First-principles data

Al1 As1 Hf2 Ni2 (I-42d) (uniaxial strain ∥ [001]: +2%, transverse dimensions constant) was studied in hybrid DFT (HSE06), where its mean NN distance equals 2.539 angstrom, its distance from arsenic to the closest atom in its first coordination shell equals 2.532 angstrom and its distance from As to its farthest first-shell neighbor equals 2.532 angstrom.
ZnSeO4 (I41/a) (+1.5% uniaxial strain along [100], other dimensions held) was studied in r²SCAN+D3(BJ), where its mean NN distance equals 1.721 angstrom, its distance from zinc to the closest atom in its first coordination shell equals 2.012 angstrom and its distance from Zn to its farthest first-shell neighbor equals 2.022 angstrom.